BiSbSeTe₂, 2D sheet, +3% uniaxial strain along a shortest lattice vector by PBEsol (remark: doubtful) -> orientationally averaged effective hole mass (harmonic average) 0.602 m₀
trigonal CsRbSnF₆ (space group P3m1, no. 156), -1% biaxial strain in the (10-10) plane by PBEsol (remark: doubtful) -> orientationally averaged effective hole mass (harmonic average) 8.551 m₀
orthorhombic aluminium niobate (space group Pbcn, no. 60) by LDA -> orientationally averaged effective hole mass (harmonic average) 1.421 m₀
BeZnSeTe (space group P3m1), +1.5% biaxial strain in the (0001) plane by RPBE -> orientationally averaged effective hole mass (harmonic average) 0.312 m₀
hexagonal KSr₂AsBr₂ (space group P6̄m2, no. 187) by PBEsol -> orientationally averaged effective hole mass (harmonic average) 0.979 m₀, Voigt–Reuss–Hill shear modulus 13.70 GPa, aggregate Young's modulus Y (VRH) 34.83 GPa, elastic stiffness coefficient c11 45.96 GPa, elastic stiffness coefficient c12 20.75 GPa
trigonal lanthanum lutetium oxide (space group P3m1, no. 156) by PBEsol -> orientationally averaged effective hole mass (harmonic average) 1.138 m₀, Voigt–Reuss–Hill shear modulus 32.18 GPa, aggregate Young's modulus Y (VRH) 89.47 GPa, elastic stiffness coefficient c11 224.8 GPa, elastic stiffness coefficient c12 153.2 GPa
rhombohedral PbSiCTe (space group R3m, no. 160), at 2 GPa by r²SCAN (remark: doubtful: the gap is so narrow that the bands may be inverted) -> orientationally averaged effective hole mass (harmonic average) 0.519 m₀
cubic YSc₃Ni₄Sb₄ (space group P4̄3m, no. 215), at 12 GPa by PBEsol -> orientationally averaged effective hole mass (harmonic average) 0.355 m₀
monoclinic ordered MgGe₀.₅Si₀.₅N₂ (space group P2₁, no. 4) by revTPSS -> orientationally averaged effective hole mass (harmonic average) 1.587 m₀
ordered Sn₀.₅Ge₀.₅Bi₂Se₄, 2D sheet by LDA -> orientationally averaged effective hole mass (harmonic average) 0.459 m₀
tetragonal AlBN₂ (space group P4̄m2, no. 115), +2% biaxial strain in the (110) plane, other dimensions held by PBE -> orientationally averaged effective hole mass (harmonic average) 0.677 m₀, strain energy per atom 11.77 meV/atom, average in-plane stress (tensile positive) 11.29 GPa
α-cristobalite SiO2 (space group P41212), +2% uniaxial strain along [110] by r²SCAN -> orientationally averaged effective hole mass (harmonic average) 1.711 m₀
LiNbS3 (space group R3c) by PBE -> orientationally averaged effective hole mass (harmonic average) 0.778 m₀
monoclinic Ta₃BiN₄O₄ (space group Cm, no. 8) by r²SCAN (remark: doubtful) -> orientationally averaged effective hole mass (harmonic average) 1.368 m₀
monoclinic ordered MoS₀.₇₅Se₀.₅Te₀.₇₅ (space group Pm, no. 6), +3% biaxial strain in the (001) plane by LDA -> orientationally averaged effective hole mass (harmonic average) 0.870 m₀
tetragonal ScGaAlN₃ (space group I4mm, no. 107) by LDA -> orientationally averaged effective hole mass (harmonic average) 0.311 m₀